Computed values

gaseous AsH2(NEtMe) / PBE0-D3(BJ) / dipole moment 0.94 D / HOMO energy -6.36 eV / calculated HOMO-LUMO gap 6.06 eV / zero-point energy 331.8 kJ/mol / standard entropy at 298 K 361 J/(mol K) / harmonic wavenumber of the strongest infrared band 2073 cm-1